| crystal | space group | system | theory | remark | result |
|---|---|---|---|---|---|
| tetragonal BaFe2As2 | I4/mmm | +2.4% biaxial strain in the (001) plane, other dimensions held | PBEsol | - | mean distance to the nearest neighbour 2.544 Å; shortest distance from As to its first shell of neighbours 2.321 Å; longest distance from As to its first shell of neighbours 2.321 Å |
| tetragonal BaCaNb₂O₆ | P4/mmm | uniaxial ε_[100] = +2.25%, ε_⊥ = 0 | PBEsol | - | mean distance to the nearest neighbour 2.178 Å; shortest distance from Ca to its first shell of neighbours 2.784 Å; longest distance from Ca to its first shell of neighbours 2.881 Å |
| MnP-type NiSi | Pnma | +1.6% biaxial strain in the (001) plane, other dimensions held | PBEsol | - | mean distance to the nearest neighbour 2.283 Å; shortest distance from Si to its first shell of neighbours 2.283 Å; longest distance from Si to its first shell of neighbours 2.713 Å |
| rhombohedral Ga₂PSb | R3m | using the In₂PSb cell parameters | PBE | - | mean distance to the nearest neighbour 2.625 Å; mean distance from the Ga site to its 4 nearest neighbours 2.731 Å |
| rhombohedral CNbSiV | R3m | using the TiNbCSi cell parameters | PBE | - | mean distance to the nearest neighbour 2.263 Å; mean distance from the V site to its 3 nearest neighbours 2.052 Å |
| rhombohedral Al₂As₅Ga₅P₂ | R3m | uniaxial ε_[11̄00] = +3%, ε_⊥ = 0 | PBE | - | mean distance to the nearest neighbour 2.458 Å; shortest distance from Al to its first shell of neighbours 2.449 Å; longest distance from Al to its first shell of neighbours 2.505 Å |
| SrScCuS3 | Cmcm | on the lattice of SrLuCuS3 | PBEsol | - | mean distance to the nearest neighbour 2.468 Å; mean distance from the Sc site to its 6 nearest neighbours 2.630 Å |
| BiSb3S6 | - | sheet | PBEsol | - | mean distance to the nearest neighbour 2.645 Å; height between the outermost atoms 6.527 Å; lattice constant a 3.882 Å; lattice constant b 6.793 Å; mean distance from the S site to its first shell of neighbours 2.782 Å |
| IrPt | Pm-3m | on the lattice of CoPt | PBEsol | - | mean distance to the nearest neighbour 2.570 Å; mean distance from the Ir site to its 8 nearest neighbours 2.570 Å |
| anti-NiAs-type niobium mononitride | - | +3% (0001) biaxial strain, out-of-plane dimension fixed | r2SCAN | - | mean distance to the nearest neighbour 2.251 Å; shortest distance from N to its first shell of neighbours 2.251 Å; longest distance from N to its first shell of neighbours 2.251 Å |
| monoclinic Cd₄MgO₅ | Cm | uniaxial ε_[010] = +2%, ε_⊥ = 0 | PBEsol | - | mean distance to the nearest neighbour 2.114 Å; shortest distance from O to its first shell of neighbours 1.984 Å; longest distance from O to its first shell of neighbours 2.210 Å |
| GeSiO4 | P21 | - | PBE | doubtful | mean distance to the nearest neighbour 1.685 Å; shortest distance from Ge to its first shell of neighbours 1.769 Å; longest distance from Ge to its first shell of neighbours 1.782 Å |
| orthorhombic CoNi₂Si₆ | Immm | -2.4% (001) biaxial strain, out-of-plane dimension fixed | LDA | - | mean distance to the nearest neighbour 2.255 Å; shortest distance from Ni to its first shell of neighbours 2.259 Å; longest distance from Ni to its first shell of neighbours 2.288 Å |
| InGa3Te4 | P3m1 | on the lattice of InGa3Se4 | PBE+D3(BJ) | - | mean distance to the nearest neighbour 2.534 Å; mean distance from the Te site to its 3 nearest neighbours 2.628 Å |
| MoSi2-type Au2Al | I4/mmm | -3% uniaxial strain along [001], other dimensions held | PBEsol | - | mean distance to the nearest neighbour 2.702 Å; shortest distance from Al to its first shell of neighbours 2.710 Å; longest distance from Al to its first shell of neighbours 3.323 Å |
| hexagonal Ca₂SeTe | P6̄m2 | using the Mn₂SeTe cell parameters | PBEsol | - | mean distance to the nearest neighbour 2.668 Å; mean distance from the Ca site to its 7 nearest neighbours 2.728 Å |
| Ge₂S₅SbSc | - | 2D sheet, +1.5% equibiaxial in-plane strain | PBE | - | mean distance to the nearest neighbour 2.661 Å; height between the outermost atoms 12.31 Å; shortest distance from Sb to its first shell of neighbours 2.662 Å; longest distance from Sb to its first shell of neighbours 2.917 Å |
| Pt2Ge | Pnma | on the lattice of Co2Ge | PBE | - | mean distance to the nearest neighbour 2.356 Å; mean distance from the Pt site to its 13 nearest neighbours 2.601 Å |
| monoclinic N₄NbTaV₂ | Pm | uniaxial ε_[100] = +1.5%, ε_⊥ = 0 | PBE | - | mean distance to the nearest neighbour 2.124 Å; shortest distance from V to its first shell of neighbours 2.066 Å; longest distance from V to its first shell of neighbours 2.263 Å |
| trigonal Ga₃InSSe₃ | P3m1 | [112̄0], [0001] shear strain component = +4.5% | PBE+D3(BJ) | - | mean distance to the nearest neighbour 2.487 Å; shortest distance from Se to its first shell of neighbours 2.484 Å; longest distance from Se to its first shell of neighbours 2.608 Å |
| orthorhombic NbReSe₈W₂ | Pmm2 | using the NbW₂ReS₈ cell parameters | rev-vdW-DF2 | - | mean distance to the nearest neighbour 2.507 Å; mean distance from the Se site to its 3 nearest neighbours 2.515 Å |
| Pb2CuN2 | I4/mmm | on the lattice of Pb2ZnN2 | PBEsol | - | mean distance to the nearest neighbour 2.018 Å; mean distance from the Cu site to its 2 nearest neighbours 1.804 Å |
| InBP2 | P-4m2 | +3% biaxial strain in the (001) plane, other dimensions held | PBE | - | mean distance to the nearest neighbour 2.235 Å; shortest distance from In to its first shell of neighbours 2.534 Å; longest distance from In to its first shell of neighbours 2.534 Å |
| CrSbS₃ (chromium antimony trisulfide) | - | 2D sheet, -1.2% equibiaxial in-plane strain | PBEsol | - | mean distance to the nearest neighbour 2.389 Å; height between the outermost atoms 6.329 Å; shortest distance from S to its first shell of neighbours 2.209 Å; longest distance from S to its first shell of neighbours 2.618 Å |